Calculated properties

[DFT (r2SCAN)] Hf₂Zr₆Re in R3̄, ISPIN = 1: volume per atom = 21.9 Å³/atom
[r²SCAN+U] PuWO6 in R-3: shear modulus = 44 GPa, elastic modulus = 92 GPa
[DFT (r2SCAN)] CdInAsTe in R3m: net magnetization = 0.00 Bohr magnetons per atom
[DFT (r2SCAN)] NiCd in P4/mmm: net magnetization = 0.00 Bohr magnetons per atom